Calculated properties

[r2SCAN] ZnAl5 in P4/mmm: ε2^inter(0.5 eV) = 161, ε2^inter(0.75 eV) = 73, ε2^inter(1 eV) = 41, ε2^inter(1.25 eV) = 23, ε2^inter(1.5 eV) = 17, ε2^inter(2 eV) = 42
[r2SCAN] rhombohedral Zr2HfSc in R3m, #160: ε2^inter(0.5 eV) = 75, ε2^inter(0.75 eV) = 55, ε2^inter(1 eV) = 44, ε2^inter(1.25 eV) = 33, ε2^inter(1.5 eV) = 24, ε2^inter(2 eV) = 20
[r2SCAN] monoclinic Y5LaP6 in C2/m, #12: ε2^inter(3 eV) = 8.8, ε2^inter(5 eV) = 9.1
[r2SCAN] La4Pd2Sn5 in C2/m: ε2^inter(3 eV) = 12, ε2^inter(5 eV) = 8.0